r2SCAN predicts that an O atom (bonded to 2 Ga and 1 Zn; 3.61 Å from the defect) at an O vacancy holding one H (charge +1; as H on metal; the missing O was bonded to 2 In and 1 Ga; nearest metals Ga at 1.9 Å, In at 2.4 Å, In at 2.9 Å, Zn at 3.3 Å and Zn at 4.0 Å) in a-InGaZnO4 (low density, 4.75 g/cc) (remark: such values missed their lab check; a learned potential made the glass) has a ¹⁷O QCC (C_Q) of 5.44 MHz and an asymmetry parameter η of the electric field gradient tensor of 0.64.